## PtRhCr (C2/m)
r²SCAN results
mean net atomic charge of Cr from Bader analysis: 0.97 e
mean net atomic charge of Rh from Bader analysis: -0.34 e
mean net atomic charge of Pt from Bader analysis: -0.63 e

## AmKGeS4 (P21)
r²SCAN+rVV10 results
mean net atomic charge of K from Bader analysis: 0.85 e
mean net atomic charge of Am from Bader analysis: 1.81 e
mean net atomic charge of Ge from Bader analysis: 1.40 e
mean net atomic charge of S from Bader analysis: -1.02 e

## Pb2CdPtO6 (Cmmm)
r²SCAN results
mean net atomic charge of Pb from Bader analysis: 2.05 e
mean net atomic charge of Cd from Bader analysis: 1.34 e
mean net atomic charge of Pt from Bader analysis: 1.01 e
mean net atomic charge of O from Bader analysis: -1.07 e

## WSr3N4 (Pbca)
r²SCAN results
mean net atomic charge of Sr from Bader analysis: 1.50 e
mean net atomic charge of W from Bader analysis: 2.25 e
mean net atomic charge of N from Bader analysis: -1.69 e

## Ni8Ge2Si (C2/m)
r²SCAN results
mean net atomic charge of Ni from Bader analysis: -0.10 e
mean net atomic charge of Ge from Bader analysis: 0.16 e
mean net atomic charge of Si from Bader analysis: 0.47 e

## KCsO (R3m)
r²SCAN+rVV10 results
mean net atomic charge of Cs from Bader analysis: 0.70 e
mean net atomic charge of K from Bader analysis: 0.77 e
mean net atomic charge of O from Bader analysis: -1.47 e

## Ga2Li2KGe2 (R-3m)
r²SCAN results
mean net atomic charge of K from Bader analysis: 0.76 e
mean net atomic charge of Li from Bader analysis: 0.85 e
mean net atomic charge of Ga from Bader analysis: -0.31 e
mean net atomic charge of Ge from Bader analysis: -0.93 e

## Au6Cu5Hf (Immm)
r²SCAN results
mean net atomic charge of Hf from Bader analysis: 1.93 e
mean net atomic charge of Cu from Bader analysis: 0.31 e
mean net atomic charge of Au from Bader analysis: -0.58 e

## Pd14GaSn (P4/mmm)
r²SCAN results
mean net atomic charge of Pd from Bader analysis: -0.12 e
mean net atomic charge of Ga from Bader analysis: 0.71 e
mean net atomic charge of Sn from Bader analysis: 0.95 e

## ScMgCsSe3 (P21/m)
r²SCAN+rVV10 results
mean net atomic charge of Cs from Bader analysis: 0.81 e
mean net atomic charge of Mg from Bader analysis: 1.63 e
mean net atomic charge of Sc from Bader analysis: 1.81 e
mean net atomic charge of Se from Bader analysis: -1.42 e

## Cs2NpF7 (C2/c)
r²SCAN+U results
mean net atomic charge of Cs from Bader analysis: 0.94 e
mean net atomic charge of Np from Bader analysis: 3.10 e
mean net atomic charge of F from Bader analysis: -0.71 e

## Ir3Zr2Si4 (Cmce)
r²SCAN results
mean net atomic charge of Zr from Bader analysis: 1.61 e
mean net atomic charge of Ir from Bader analysis: -1.87 e
mean net atomic charge of Si from Bader analysis: 0.60 e

## Ta2W2O11 (C2)
r²SCAN results
mean net atomic charge of Ta from Bader analysis: 2.98 e
mean net atomic charge of W from Bader analysis: 3.18 e
mean net atomic charge of O from Bader analysis: -1.12 e

## Y3InGe (Fmm2)
r²SCAN results
mean net atomic charge of Y from Bader analysis: 1.46 e
mean net atomic charge of In from Bader analysis: -2.11 e
mean net atomic charge of Ge from Bader analysis: -2.26 e

## YPdPtSi2 (P4/nmm)
r²SCAN results
mean net atomic charge of Y from Bader analysis: 1.80 e
mean net atomic charge of Pd from Bader analysis: -0.87 e
mean net atomic charge of Pt from Bader analysis: -2.40 e
mean net atomic charge of Si from Bader analysis: 0.74 e

## TaZrSi (Pnma)
r²SCAN results
mean net atomic charge of Zr from Bader analysis: 1.39 e
mean net atomic charge of Ta from Bader analysis: 0.27 e
mean net atomic charge of Si from Bader analysis: -1.66 e